Computed values

compound; case; theory; remark; result
α-AlF3(11-20); reaction Al* + 3 F* + 2 CO(g) → Al vacancy + AlF3(CO)2(g) at a top Al atom (originally bonded to 5 F), 1.39 nm² supercell; rev-vdW-DF2//r²SCAN+rVV10; not checked against measurements; ΔE_overall per atom removed 2.54 eV
H atom transfer from adsorbed CH3CH(CH3)NCHCH3 to the Al-terminated NiAl(100) surface, leaving CH3CH(CH3)NCCH3*; -; harmonic transition-state theory on r²SCAN+rVV10//rev-vdW-DF2; the same calculation in rev-vdW-DF2 missed its lab check on barriers; "decadic logarithm of the forward rate coefficient in s⁻¹ at 200 °C 9.3; decadic logarithm of the forward rate coefficient in s⁻¹ at 300 °C 10.0; decadic logarithm of the forward rate coefficient in s⁻¹ at 400 °C 10.5; base-10 logarithm of the per-site reverse rate constant in s⁻¹ at 300 °C and unit coverages 7.8; log10 of the reaction probability per gas-surface collision at 300 °C 0.0"
amorphous indium gallium zinc oxide with an atomic ratio of In:Ga:Zn = 3:2:1; "In atom (bonded to 5 O and 1 H; to 6 O without the defect; 2.02 Å from the defect) at an O vacancy holding one H (charge +1; as H on metal; the missing O was bonded to 1 In, 1 Ga and 1 Zn; nearest metals Ga at 1.7 Å, In at 2.0 Å, Zn at 3.2 Å, Ga at 3.2 Å and In at 3.7 Å)"; r²SCAN; "not checked against measurements; a learned potential made the glass; includes a lasting rearrangement of the glass; without the cell's charged background, about 0.2 eV higher per unit of positive charge; with the core hole its sign may differ"; "initial-state In 1s core-level shift (CLS) from the mean In binding energy in the defect-free film 0.63 eV; ΔEB(In 1s, initial state) with respect to the same site in the defect-free cell 0.37 eV"
entrance-channel complex of the gas-phase WOF4 + SiCl3 → WOF3 + SiCl3F abstraction; S = 1/2; PBE0-D3(BJ)//ωB97X-D3(BJ); "not checked against measurements; strong spin-orbit coupling is left out"; relative enthalpy ΔH at 298 K (isolated reactants taken as zero) -20.4 kJ/mol
unpassivated clean AlSb(110) surface; "reaction SiH4(g) → SiH3* + H* (dissociative adsorption; SiH3 goes to the Sb atom and H to the Al atom) at two bonded surface atoms (bare Al and bare Sb), 1.61 nm² supercell"; HSE06-D3(BJ)//r²SCAN+rVV10; r2SCAN+rVV10 missed its lab check on barriers; "energy barrier measured from the adsorbed state 1.09 eV; transition-state energy relative to the separated reactants 0.57 eV; activation energy of the reverse reaction 1.35 eV; overall activation energy, largest rise from any state to a later one 1.09 eV"
SiCl2(CH3)2 + Al(CH3)3 → SiCl(CH3)3 + Al(CH3)2Cl ligand-exchange transition state in the gas phase; S = 0 pathway; ωB97X-D3(BJ); -; "Si-Cl distance (breaking bond) 2.38 Å; Mayer bond order for the Si-Cl bond being cleaved 0.59; Al-C distance (breaking bond) 2.13 Å; Mayer bond order for the Al-C bond being cleaved 0.49; d(Si–C) of the forming bond 2.15 Å; Mayer bond order (MBO) of the Si–C bond being formed 0.69"
gas-phase dissociation SbCl2(OtBu)⁺ → SbCl2⁺ + OtBu; -; ωB97M-V//ωB97X-D3(BJ); "not checked against measurements; the ion is at best metastable"; dissociation energy D_0 2.06 eV
SiH3 on F-precovered Ir(211) (12.8 F/nm²); supercell area of 1.09 nm²; r²SCAN+rVV10//rev-vdW-DF2; "the same calculation in rev-vdW-DF2 missed its lab check on clean surfaces; the layer rearranges into a higher form than its reference, and a lower one may exist; a pose with a barely broken bond is lower; an adsorbed state may be short-lived"; ΔEf [SiH4(g)/H2(g) reference] -1.75 eV